Calculated properties

[DFT-r2SCAN] Y3Fe7Al2 (R-3m): magnetization M = 1.1 Bohr magnetons per atom
[r²SCAN+U+rVV10] RbMnPuBr6 (P-31c): electron eff. mass (ab plane) = 23 m_0